At the r2SCAN level, La2MnNi3P4 (P-4m2) shows a mean atoms-in-molecules (AIM) charge on La of 1.57 e, a mean atoms-in-molecules (AIM) charge on Mn of 0.73 e, a mean atoms-in-molecules (AIM) charge on Ni of -0.07 e and a mean atoms-in-molecules (AIM) charge on P of -0.92 e.
According to r2SCAN, rhombohedral AgCd2PuO6 (R3, #146) has a volume of 14.0 Å³/atom.